orthorhombic KGeON (Pca2$_{1}$), T/K = 300 / r²SCAN / median group velocity of heat-carrying phonons along the direction of highest thermal conductivity: 2.8 km/s / median τ of heat-carrying phonons along the κ$_{max}$ direction: 8.2 ps
RbInTe2 (I4/mcm), at 300 K / r²SCAN+rVV10 / median heat-carrier speed in the least thermally conductive direction: 0.91 km/s / median phonon scattering time for heat-carrying modes in the direction of poorest heat conduction: 14 ps
trigonal Te (P3121), at 300 K / r²SCAN+rVV10 / median heat-carrier speed in the least thermally conductive direction: 0.99 km/s / median phonon scattering time for heat-carrying modes in the direction of poorest heat conduction: 11 ps
monoclinic SnGe$_{2}$As$_{3}$ (C2/m), T/K = 300 / r²SCAN+rVV10 / median group velocity of heat-carrying phonons along the direction of highest thermal conductivity: 1.7 km/s / median τ of heat-carrying phonons along the κ$_{max}$ direction: 36 ps
monoclinic In$_{2}$TeSe$_{2}$ (C2/m), T/K = 300 / r²SCAN+rVV10 / median group velocity of heat-carrying phonons along the direction of highest thermal conductivity: 1.5 km/s / median τ of heat-carrying phonons along the κ$_{max}$ direction: 5.4 ps
orthorhombic HoSeF (Pnma), T/K = 300 / r²SCAN / median heat-carrier speed in the least thermally conductive direction: 1.4 km/s / median phonon scattering time for heat-carrying modes in the direction of poorest heat conduction: 15 ps
monoclinic MnAs$_{2}$S$_{4}$ (C2/m), T/K = 300 / r²SCAN+rVV10 / median group velocity of heat-carrying phonons along the direction of highest thermal conductivity: 2.0 km/s / median τ of heat-carrying phonons along the κ$_{max}$ direction: 3.6 ps
CaW2O6 (C2/m), at 300 K / r²SCAN+U / median heat-carrier speed in the least thermally conductive direction: 1.5 km/s / median phonon scattering time for heat-carrying modes in the direction of poorest heat conduction: 14 ps
trigonal PdMgTeO$_{6}$ (P-31c), T/K = 300 / r²SCAN / median heat-carrier speed in the least thermally conductive direction: 2.1 km/s / median phonon scattering time for heat-carrying modes in the direction of poorest heat conduction: 14 ps
monoclinic Zn$_{2}$MgK$_{2}$Se$_{4}$ (C2/m), T/K = 300 / r²SCAN+rVV10 / median group velocity of heat-carrying phonons along the direction of highest thermal conductivity: 1.5 km/s / median τ of heat-carrying phonons along the κ$_{max}$ direction: 2.1 ps
monoclinic Sc$_{4}$Te$_{5}$Se (C2/m), T/K = 300 / r²SCAN+rVV10 / median group velocity of heat-carrying phonons along the direction of highest thermal conductivity: 1.3 km/s / median τ of heat-carrying phonons along the κ$_{max}$ direction: 13 ps
Sr2Ag(BO3)2 (C2/m), at 600 K / r²SCAN / median group velocity of heat-carrying phonons along the direction of highest thermal conductivity: 2.2 km/s / median τ of heat-carrying phonons along the κ$_{max}$ direction: 0.83 ps
trigonal Sc$_{2}$C (discandium carbide) (P-3m1), T/K = 300 / r²SCAN / median heat-carrier speed in the least thermally conductive direction: 4.4 km/s / median phonon scattering time for heat-carrying modes in the direction of poorest heat conduction: 36 ps
ZrOTe (P4/nmm), at 300 K / r²SCAN+rVV10 / median heat-carrier speed in the least thermally conductive direction: 1.6 km/s / median phonon scattering time for heat-carrying modes in the direction of poorest heat conduction: 190 ps
monoclinic TiNa$_{2}$O$_{3}$ (C2/c), T/K = 600 / r²SCAN / median group velocity of heat-carrying phonons along the direction of highest thermal conductivity: 3.1 km/s / median τ of heat-carrying phonons along the κ$_{max}$ direction: 2.7 ps
monoclinic VO$_{2}$F (vanadium dioxyfluoride) (Cc), T/K = 600 / r²SCAN / median group velocity of heat-carrying phonons along the direction of highest thermal conductivity: 3.1 km/s / median τ of heat-carrying phonons along the κ$_{max}$ direction: 0.65 ps
monoclinic Sc$_{5}$CsS$_{8}$ (C2/m), T/K = 600 / r²SCAN / median group velocity of heat-carrying phonons along the direction of highest thermal conductivity: 1.9 km/s / median τ of heat-carrying phonons along the κ$_{max}$ direction: 1.5 ps
trigonal CdMg$_{4}$S$_{5}$ (P3m1), T/K = 300 / r²SCAN / median heat-carrier speed in the least thermally conductive direction: 2.6 km/s / median phonon scattering time for heat-carrying modes in the direction of poorest heat conduction: 170 ps
TeS2 (C2), at 300 K / r²SCAN+rVV10 / median group velocity of heat-carrying phonons along the direction of highest thermal conductivity: 1.8 km/s / median τ of heat-carrying phonons along the κ$_{max}$ direction: 7.2 ps
Ca3BiN (P63/mmc), at 300 K / r²SCAN+rVV10 / median group velocity of heat-carrying phonons along the direction of highest thermal conductivity: 3.2 km/s / median τ of heat-carrying phonons along the κ$_{max}$ direction: 3.8 ps
tetragonal Ta$_{2}$Se (P4/nmm), T/K = 300 / r²SCAN+rVV10 / median group velocity of heat-carrying phonons along the direction of highest thermal conductivity: 1.5 km/s / median τ of heat-carrying phonons along the κ$_{max}$ direction: 14 ps
trigonal LaCaNaH$_{6}$ (P3), T/K = 300 / r²SCAN / median group velocity of heat-carrying phonons along the direction of highest thermal conductivity: 2.3 km/s / median τ of heat-carrying phonons along the κ$_{max}$ direction: 2.2 ps
NaNbSeS (P63mc), at 300 K / r²SCAN / median heat-carrier speed in the least thermally conductive direction: 1.4 km/s / median phonon scattering time for heat-carrying modes in the direction of poorest heat conduction: 10 ps
hexagonal NbKS$_{2}$ (P6$_{3}$/mmc), T/K = 600 / r²SCAN / median group velocity of heat-carrying phonons along the direction of highest thermal conductivity: 2.3 km/s / median τ of heat-carrying phonons along the κ$_{max}$ direction: 6.3 ps
orthorhombic IrS$_{2}$ (iridium disulfide) (Pnma), T/K = 300 / r²SCAN / median heat-carrier speed in the least thermally conductive direction: 2.2 km/s / median phonon scattering time for heat-carrying modes in the direction of poorest heat conduction: 55 ps
orthorhombic TaCuRb$_{2}$S$_{4}$ (Fddd), T/K = 300 / r²SCAN+rVV10 / median heat-carrier speed in the least thermally conductive direction: 1.1 km/s / median phonon scattering time for heat-carrying modes in the direction of poorest heat conduction: 11 ps
triclinic GaSe$_{2}$ (P-1), T/K = 600 / r²SCAN+rVV10 / median heat-carrier speed in the least thermally conductive direction: 0.89 km/s / median phonon scattering time for heat-carrying modes in the direction of poorest heat conduction: 12 ps
MnPtS4 (C2/m), at 600 K / r²SCAN+rVV10 / median heat-carrier speed in the least thermally conductive direction: 0.76 km/s / median phonon scattering time for heat-carrying modes in the direction of poorest heat conduction: 23 ps
hexagonal UGdH$_{2}$I$_{4}$ (P-6m2), T/K = 600 / r²SCAN+rVV10 / median group velocity of heat-carrying phonons along the direction of highest thermal conductivity: 1.5 km/s / median τ of heat-carrying phonons along the κ$_{max}$ direction: 8.9 ps
tetragonal InBa$_{2}$O$_{3}$Br (P4/nmm), T/K = 300 / r²SCAN / median group velocity of heat-carrying phonons along the direction of highest thermal conductivity: 1.7 km/s / median τ of heat-carrying phonons along the κ$_{max}$ direction: 5.6 ps
rhombohedral Sn$_{3}$TeSe$_{8}$ (R-3m), T/K = 600 / r²SCAN+rVV10 / median group velocity of heat-carrying phonons along the direction of highest thermal conductivity: 1.7 km/s / median τ of heat-carrying phonons along the κ$_{max}$ direction: 8.0 ps
tetragonal LaOBr (lanthanum oxybromide) (P4/nmm), T/K = 300 / r²SCAN / median group velocity of heat-carrying phonons along the direction of highest thermal conductivity: 2.0 km/s / median τ of heat-carrying phonons along the κ$_{max}$ direction: 8.2 ps